DFT results

Formula  Case  Functional  Remark  Principal ¹³⁹La hyperfine value (smallest in size) [MHz]  Principal ¹³⁹La hyperfine value (middle in size) [MHz]  Principal ¹³⁹La hyperfine value (largest in size) [MHz]
hexagonal La2O3  yttrium substitutional on lanthanum complexed with an yttrium substitutional on lanthanum, charge -1, spin 1/2, about C1 symmetry, nucleus: La with 7 O at 2.34 to 2.93 Å, 3.79 Å from the atom with the most spin  HSE  the defect's images may have set the spin's place; the isotropic part lacks core polarization  -5.89  7.99  -8.33